Simulation summary

| Compound | Symmetry | System | Theory | Remark | N(E) within ~0.2 eV of EF [states/eV per atom] |
|---|---|---|---|---|---|
| BaIr2GaSn | P4/nmm | (100) surface, 6.6 Å film | HSE06 | - | 0.451 |
| Cr2Pt6B | Fm-3m | (111) surface, 4.6 Å film | r²SCAN | doubtful | 0.822 |
| RuGeSi | P4/nmm, No. 129 | (001) face, t_film = 10.7 Å | HSE06 | doubtful | 0.247 |
| IrHf2Si2 | - | (100) surface slab, roughly 8 angstroms thick, using the ordered phase's crystallographic axes | PBEsol | - | 0.715 |